The (Si<sub>Hf</sub> + W<sub>Hf</sub>) complex in m-HfO<sub>2</sub> (charge 0, spin 1, about C1 symmetry, nucleus: O with 1 W at 2.05 Å and 2 Hf at 2.07 to 2.13 Å, 2.05 Å from the atom with the most spin) was studied in r²SCAN on HSE06 geometries (remark: in a test radical the isotropic part was over 25% off the all-electron value), where its isotropic ¹⁷O hyperfine coupling a equals -1.29 MHz and its axial ¹⁷O hyperfine coupling b (A∥ = a + 2b) equals 1.88 MHz.